crystal; symmetry; case; theory; remark; result
aqueous cleavage of the Si-B bond of SiH2(OH)-BH3⁻ (a cluster model of boron-doped silicon) by water (helped by H3PO4); -; 3 additional explicit water molecules, 1 M etchant, direct pathway without adduct formation; ωB97M-V/SMD//B3LYP-D4; this method missed its lab check; "Gibbs energy of the reactant complex relative to the separated reactants (25 °C) 14.7 kJ/mol; Gibbs energy of the first transition state relative to the separated reactants (H transfer, 25 °C) 79.8 kJ/mol; Gibbs energy of the intermediate relative to the separated reactants (with the bond whole, 25 °C) 15.6 kJ/mol; Gibbs energy of the second transition state relative to the separated reactants (Si-O forms and Si-B breaks, 25 °C) 24.4 kJ/mol; Gibbs energy of the product complex relative to the separated reactants (25 °C) -66.2 kJ/mol"
Ti2AlN; P63/mmc; B trapped at a vacancy of N, B next to 6 Ti; r²SCAN+rVV10 on rescaled r²SCAN geometries; not checked against measurements; "binding energy of interstitial B to the vacancy (positive if they attract, without zero-point energy) 2.81 eV; binding energy of interstitial B to the vacancy (positive if they attract, with zero-point energy from r2SCAN) 2.77 eV"
GaS-supported PtSSe layer (Se-Pt-S bottom to top) in AbbA BaC registry; -; stacking listed bottom to top, anions in uppercase, layers strained to a common in-plane lattice constant; HSE06 on r²SCAN+rVV10 geometries; not checked against measurements; "valence band maximum relative to the vacuum above (at 0.03 of the way from Γ to K) -6.914 eV; share of the valence band maximum on layer 1 from the bottom 0.00 %; share of the valence band maximum on layer 2 from the bottom 100 %; conduction band minimum relative to the vacuum above (at 0.77 of the way from Γ to K) -4.650 eV; share of the conduction band minimum on layer 1 from the bottom 1 %; share of the conduction band minimum on layer 2 from the bottom 99 %"
dangling bond of Ge3≡Ge• type near the Ge(001)/SiO2 interface; -; 1.1 Å into the Ge from interface 2, total charge 0, reaction: Ge• + HF → Ge-F + H; LC-ωPBE; "one path at one site in one model; not checked against measurements"; "energy of the initial state relative to the neutral dangling bond alone and HF in the gas -0.24 eV; energy of the final state relative to the neutral dangling bond alone and HF in the gas 1.30 eV; reaction energy from separated reactants to separated products 1.29 eV"
SiH2Cl2 adsorbed on (112)-oriented, Si-terminated tetragonal WSi2 after prior adsorption of 14.5 O atoms/nm²; -; slab cell with a surface area of 1.24 nm²; rev-vdW-DF2; "this method missed its lab check on clean surfaces; the surface itself rearranges; it may split as it lands; the layer has a lower arrangement that the search missed; may include a further rebuilding of the surface"; "adsorption energy (negative if bound) -0.41 eV; change in adsorption energy from the clean surface (positive if weaker) -0.03 eV"
m-phase HfO2(001) contacted on both sides by Ti3AlC(001); -; "Al atom (bonded to 1 O at 1.87 Å and 7 Ti at 2.74 to 3.10 Å; 3.2 Å from the defect's centre; in the electrode's outer plane) at La on Ti's site (0.5 Å outside the electrode's outer plane) in a stack"; LAK ΔSCF on r²SCAN geometries; "atoms' shifts narrowly missed their lab check; one small model of the interface; atoms move off their sites; the stack's own moments are left out"; core-level Al 2p binding energy (from the Fermi level, calibrated to one measured line) 72.43 eV
Zr diffusion along the Σ7 (21-30)[0001] symmetric tilt grain boundary in hcp Ru; -; -; DFT (PBEsol); "the same calculation in r2SCAN missed its lab check; may depend on the cell's width"; migration barrier of the Zr interstitial or interstitialcy (along [0001]) 4.26 eV
CuAu-I ordered GaInAs2; -; Au_Ga defect, In and Ga in alternate (001) planes (the real alloy is mostly random), charge 0, atom: As with 1 Ga at 2.43 Å, 1 Au at 2.52 Å and 2 In at 2.64 Å, 2.5 Å from the defect; HSE06 ΔSCF on r²SCAN geometries; "such values missed their lab check; one k-point can split like atoms by about 0.3 eV; less sure, as charge may have moved towards the hole"; core-level As 3d binding-energy shift (relative to the perfect crystal) -0.07 eV
amorphous Al3O3N; -; one N2 molecule, at one cell's bottleneck, in a ring of 5 Al, 1 N and 4 O atoms, centred 1.27 Å from the nearest atom of the undisturbed glass, closest contact N to Al 2.04 Å, at the transition state; r²SCAN+rVV10; "a learned potential made the glass; bonds of the glass change; for the intact gas, which may also react with the glass; the gas is partly an ion, which semilocal DFT favours; one of the path's saddles is unconfirmed, so the barrier may be too low; a lower path may be missing"; "Bader charge of the molecule -0.39 e; bond length in the molecule 1.137 Å; largest displacement of an atom of the glass 1.23 Å; strain energy of the glass 3.55 eV; strain energy that stays once the gas is removed 1.44 eV"
cation-deficient wurtzite ZnO with 2.08% of cation sites vacant to compensate Ce on 2.08% of cation sites; -; zero stress, one Zn46CeO48 special quasirandom structure (SQS), single-domain; r²SCAN+rVV10; not checked against measurements; "piezoelectric constant e33 1.41 C/m²; piezoelectric constant e31 -0.50 C/m²; piezoelectric constant e15 -0.36 C/m²; piezoelectric constant e31,f of a clamped film -1.19 C/m²"
In-Ga-Zn oxide (amorphous, 2:1:2 metal atomic ratio); -; "O atom (neighbours Ga at 1.81 Å (which has 4 O), Ga at 1.83 Å (4 O), Zn at 1.93 Å (4 O); 2.66 Å from the defect) at interstitial H (charge -1; as H on metal; nearest metals In at 1.8 Å, In at 2.2 Å, Ga at 2.7 Å, Zn at 2.8 Å and Ga at 2.9 Å)"; HSE06 ΔSCF on r²SCAN geometries; "not checked against measurements; a learned potential made the glass; usually not the lowest form at this charge; without the cell's charged background, about 0.2 eV higher per unit of positive charge"; core-level O 1s binding-energy shift (relative to its element's mean in the defect-free film) 0.28 eV
Si(100)-(2×1), with one H on each dimer atom; -; band of the bend of SiH bonded to three Si (8 modes per cell) at the reacting site after the step Si-H* + MoCl5 → Si-MoCl4* + HCl, 1.2 nm² cell; r²SCAN+rVV10; "not checked against measurements; the product may have lower forms"; infrared intensity (per cell, field normal to the surface) 1.3 km/mol
a single Ir adatom on Au(111) under 3% of biaxial tension; -; -; DFT (PBEsol); "not checked against measurements; the adatom is metastable, as it's lower once it enters or rearranges the surface; functionals disagree on its spin"; "hopping diffusion barrier in the easiest direction 0.194 eV; barrier for exchange with a surface atom 0.060 eV"
V_O–N complex near the interface of Al2O3 with As-terminated GaAs(001); -; located 1.8 Å into the amorphous Al2O3 film from interface 1, the upper As-terminated (001) GaAs surface; HSE06 hybrid DFT; "one site in one model; shallow levels aren't counted"; stable charge across the gap of GaAs -1 e
MgO; -; Ti_Mg-H_i pair, lowest formation energy configuration for each q; HSE06 hybrid DFT; not checked against measurements; "relaxation volume (charge -1, Fermi level at the valence band top) 12.9 Å³; relaxation volume (charge -1, Fermi level at the conduction band bottom) 2.5 Å³"
Ni at the Σ17 (530)[001] symmetric tilt grain boundary in bcc Mo; -; one solute atom per 0.87 nm²; DFT (PBEsol); the same calculation in r2SCAN missed its lab check; segregation energy from a substitutional site in bulk Mo (negative if bound) (most stable site) -1.16 eV
Ge(110):H, one H on each top Ge atom, after substituting Br for 4.4 H per nm²; -; removal of one surface atom as GeBr4(g), 1.36 nm² slab cell; RPBE//r²SCAN+rVV10; "not checked against measurements; an upper bound"; removal energy (at the easiest site found, with any ligands taken from the surface) 2.82 eV
H12Si108 model of a-Si:H with 10% H; -; reaction Si-H + NH3 → Si-NH2 + H2 of one molecule with one Si-H bond, at one 1.5 Å bond picked as typical, with the attacked Si bonded to H at 1.50, Si at 2.33, Si at 2.35 and Si at 2.48 Å, and the leaving H to 1 Si, in the product; r²SCAN+rVV10; a learned potential made the glass; distance from the attacked Si to the molecule's N 1.73 Å
a-InZnO (In:Zn = 1:3); -; "O atom (of a hydroxyl; neighbours Zn at 1.91 Å (which has 4 O), In at 2.16 Å (5 O), In at 2.17 Å (6 O); H at 1.073 Å; 1.07 Å from the defect) at interstitial H (charge +1; as a hydroxyl; nearest metals Zn at 2.4 Å, Zn at 2.5 Å, In at 2.6 Å, In at 2.7 Å and In at 2.7 Å)"; LAK with a full core hole on r²SCAN geometries; "such values missed their lab check; a learned potential made the glass"; "shift of the onset of the O K-edge absorption (relative to the same atom without the defect) 1.72 eV; shift of the centroid of the O K-edge absorption (relative to the same atom without the defect) 1.40 eV"
gas-phase dissociation SnCl2(OiPr) → SnCl(OiPr) + Cl; -; -; CCSD(T)//ωB97X-D3(BJ); not checked against measurements; bond dissociation energy at 0 K 1.74 eV
2H-MoS2 (P63/mmc) with a substitutional Ta_Mo density of 5.8×10²⁰ cm⁻³ (3.12% of the Mo sublattice); -; bulk layered structure, periodically repeated neutral impurities, r2SCAN+rVV10 lattice of the pure host, spin-orbit coupling not included; HSE06 on r²SCAN+rVV10 geometries; not checked against measurements; "band velocity relative to the undoped band's (corrected for the array's band folding, at the Fermi surface) 1.02; spectral weight kept by the unfolded band (at the Fermi surface) 83 %; share of the band on Ta (at the Fermi surface) 4.4 %; share of the band on the replaced atom before doping (at the Fermi surface) 2.1 %"
2H-MoTe2 (P63/mmc) with a substitutional Sb_Te density of 2.6×10²⁰ cm⁻³ (1% of the Te sublattice); -; bulk layered structure, periodically repeated neutral impurities, r2SCAN+rVV10 lattice of the pure host, spin-orbit coupling not included; TASK on r²SCAN+rVV10 geometries; "the same calculation in HSE06 missed its lab check; the sampled k-points may miss some valleys"; rise of the absorption edge 0.007 eV
4H-SiC; -; P_C-C_i pair, C(h) site, total magnetization 0 μ_B (q = +3) and 1 μ_B (q = +2), metastable structure at q = +2; DD-r²SCAN; "it has rearranged away from the named sites; the pair isn't bound at some charges"; "transition level above valence band (+3/+2) 1.79 eV; transition level below conduction band (+3/+2) 1.72 eV"
reaction SiH2Cl2* → SiH2Cl* + Cl* on Si-terminated IrSi(011) (axes b < a < c) precovered with 4.4 PF3 per nm²; -; slab cell with a surface area of 1.57 nm²; RPBE//rev-vdW-DF2; "the clean surface's value is doubtful; it binds differently on the clean surface"; energy of the transition state less that on the clean surface, both relative to the gas 1.94 eV
a Ge dangling bond (backed by two Si and one Ge) near the interface of SiO2 on relaxed Si0.75Ge0.25(001); -; 0.9 Å into the Si0.75Ge0.25 from interface 1, total charge 0, reaction: Ge-H → bare Ge + H in a nearby bond; HSE06 + transition-state theory with a kT/h prefactor; "one path at one site in one model; more than one step, with one saddle converged; the products have a lower arrangement; this method missed its lab check"; "log10 of the zero-point-corrected reverse rate per second (at 125 °C) 9.9; log10 of the zero-point-corrected reverse rate per second (at 400 °C) 11.3"
ZrHfO4; #7; C_O-Y_Zr pair, polar ortho. phase, Hf and Zr (001) planes stacked alternately, O site of coordination number 3, net charge +1, C1 defect symmetry; r2SCAN meta-GGA; -; "mean distance from C to 2 O neighbours (for the defect's C) 1.494 Å; net spin moment 0 μB"
SiH3SiH2SiH2* on CsCl-structured RuSi(110), Ru/Si-terminated, precovered with 7.2 Cl nm⁻²; -; slab cell with a surface area of 0.97 nm²; optB88-vdW//rev-vdW-DF2; "the same calculation in rev-vdW-DF2 missed its lab check on clean surfaces; the surface itself rearranges; the layer rearranges into a higher form than its reference, and a lower one may exist; an adsorbate has partly split"; change in adsorption energy from the clean surface (positive if weaker) 2.01 eV
chlorinated m-HfO2(-111), Cl areal density 9.2 × 10¹⁴ cm⁻²; -; ligand transfer Cl* + SiI(CH3)3 → I* + SiCl(CH3)3, which hands I to a top Hf atom (originally bonded to 4 O and 3 Cl), 1.31 nm² slab cell; rev-vdW-DF2//r²SCAN+rVV10; "not checked against measurements; includes the strain of a crowded layer"; adsorption energy before reaction (negative if bound) -0.38 eV
gas-phase dissociative ionization e⁻ + Ta(NMe2)2 → Ta(NMe2) + NMe2⁺ (rearranged) + 2 e⁻; -; -; PBE0-D3(BJ)//ωB97X-D3(BJ); not checked against measurements; thermochemical threshold energy at 0 K 9.72 eV
GaN; P63mc; As on N's site at the perfect basal screw dislocation, Burgers vector 1/3⟨11-20⟩, line along ⟨11-20⟩, core structure: shuffle set, in the middle of a six-membered ring, one defect per 12.7 Å of line; HSE06 on r²SCAN geometries; not checked against measurements; "most stable charge state (at the core, Fermi level at mid-gap) 0.00 e; most stable charge state (in the bulk, Fermi level at mid-gap) 0.00 e; transition level above the bulk valence band (+2/0, at the core) 1.26 eV; transition level above the bulk valence band (+1/0, in the bulk) 0.38 eV"
H_i near the interface between amorphous Al2O3 and β-Ga2O3(-201); -; 4.7 Å inside a-Al2O3 from interface 1, coordinated by 1 O (q = +1) or 2 Al (q = -1); HSE06 hybrid DFT; "one site in one model; one charge is only metastable; the glass itself may hold the carrier; its depth differs with its charge; this method missed its lab check; includes rebonding"; mass-weighted displacement ΔQ between the charge states (+1/-1) 7.3 amu^½ Å
a-GaZnO (Ga:Zn = 5:1); -; O atom (bonded to 3 Ga at 1.81 to 2.04 Å), defect-free quenched configuration #8; HSE06 on r²SCAN geometries; "such values missed their lab check; a learned potential made the glass"; quadrupole coupling C_Q of ¹⁷O 5.62 MHz